Calculated properties

* decomposition of surface-bound AlH(CH3O) to surface-bound AlH and CH3O on aluminum-terminated Al3Ta(110): rev-vdW-DF2 (remark: the saddle has no imaginary mode on a rigid slab) d_TS(Al-O), breaking bond 3.45 Å, q_ads(TS), net Bader charge -1.12 e, zero-point energy contribution to the forward activation barrier -0.04 eV
* reaction Al(acac)(CH3)* → Al(CH3)* + acac* on Ru(0001), acac: acetylacetonate: rev-vdW-DF2 d_TS(Al-O), breaking bond 2.87 Å, magnitude of the imaginary vibrational wavenumber at the saddle point, slab kept rigid 54 cm^-1, q_ads(TS), net Bader charge 0.25 e, zero-point energy contribution to the forward activation barrier -0.09 eV
* reaction AlH(hfac)* → AlH* + hfac* on Al-terminated θ-CuAl2(001), hfac: hexafluoroacetylacetonate: rev-vdW-DF2 (remark: the barrier may be too low, as DFT didn't follow the whole path; DFT didn't follow the whole path) d_TS(Al-O), breaking bond 2.66 Å, magnitude of the imaginary vibrational wavenumber at the saddle point, slab kept rigid 27 cm^-1, q_ads(TS), net Bader charge -1.94 e, zero-point energy contribution to the forward activation barrier -0.07 eV